Calculated properties

Crystal	Space group	Case	Method	Remark	IP [eV]
orthorhombic BiF₃	-	(100)-oriented surface, 6.5 Å film	AM05	-	7.6
AgAlSe2	P42/m	(101) surface, 17.2 Å film	DFT (PBEsol)	-	5.9
ZnInAsTe	R3m, #160	(11-20)-oriented surface, 6.4 Å film	DFT-LDA	-	5.2
In₂AlAs₃	P6₃mc, #186	(10-10)-oriented surface, 10.9 Å film	HLE17	-	6.1
SnGe₃	Cmcm, #63	(001)-oriented surface, 8.3 Å film, hydrogen-capped	r2SCAN meta-GGA	-	4.6
InCl₃	-	Ti_In defect in a sheet, 1 in 8	HSE06 hybrid DFT	-	7.2
Mn₃PtS₈	R-3m, #166	ultrathin sheet, 2 layers	r2SCAN+rVV10	-	6.2
CuBiO₃	P2₁/c, #14	(001)-oriented surface, 16.7 Å film	vdW-DF3-opt1	-	5.6
Ga₅NP₃As	R3m, #160	(11-20)-oriented surface, 7.5 Å film	DFT (PBEsol)	-	5.3
KAuC2	P4/mmm	(110) surface, 9.0 Å film	DFT (PBEsol)	-	4.9
YCuO₃	Pbcm, #57	(010)-oriented surface, 18.2 Å film	SCAN+rVV10	-	5.7
InAlP₂	I-42d, #122	(110)-oriented surface, 4.0 Å film	N12	-	5.6
MgSnO2	Pmm2	sheet, 2 layers	DFT-LDA	doubtful	4.0
Sc₂Ga₃AlN₆	Cmmm, #65	(010)-oriented surface, 12.8 Å film	sX-LDA	-	4.3
CdHg₃S₂Te₂	R3m, #160	(11-20)-oriented surface, 6.6 Å film	r2SCAN meta-GGA	-	5.5
ZrTiI₄	-	ultrathin sheet	r2SCAN meta-GGA	-	4.3